Calculations on a surface Cu atom (bonded to 9 Cu, and to Zn of the adsorbate; 0.1 Å above the adsorbate-free surface's top heavy atom; one of 2 alike) beside intact adsorbed ZnEt2 on bare Cu(111) (coverage 0.67 per nm²) with r²SCAN+rVV10 (remark: at best metastable, as a reacted form is lower) yield a shortest Cu–Cu bond length of 2.52 Å, a d_max(Cu–Cu) of 2.59 Å and a substrate–adsorbate bond distance d(Cu–Zn) of 2.47 Å.